{"compound": "Mn2Te3", "space_group": "R-3c", "system": "ε_biax = +0.8% in the (0001) plane", "method": "DFT (r2SCAN)", "calculated bandgap [eV]": 0.0}
{"compound": "Mo2SSe3", "space_group": "P3m1", "system": "+3.6% uniaxial strain along [0001]", "method": "PET-OMAD-S+D3(BJ) (machine-learned potential)", "average volume per atom [Å^3/atom]": 19}
{"compound": "PbScY", "space_group": "I4/mmm", "system": "ε_biax = -0.75% in the (001) plane", "method": "DFT (LDA)", "electronic DOS in a window of about ±0.2 eV centered on the Fermi energy [states/eV per atom]": 1.405}
{"compound": "Co6GeSi5", "space_group": "Pmm2", "method": "DFT (PBEsol)", "calculated bandgap [eV]": 0.0}
{"compound": "Al2GeSiO7", "space_group": "Cm", "method": "WC", "remark": "doubtful", "directionally averaged hole effective mass (harmonic mean) [m0]": 1.843}
{"compound": "TlNaO", "space_group": "P4/nmm", "method": "r²SCAN+rVV10", "calculated bandgap [eV]": 0.0}
{"compound": "Pd3Sn", "space_group": "P-6m2", "method": "DFT (LDA)", "electronic DOS in a window of about ±0.2 eV centered on the Fermi energy [states/eV per atom]": 0.730, "average band velocity magnitude at EF [10⁵ m/s]": 3.828}
{"compound": "HgPbSeTe", "space_group": "P3m1", "method": "DFT (PBE)", "minimum optical phonon frequency ω_min at the Γ point (imaginary modes negative) [cm^-1]": 16.49}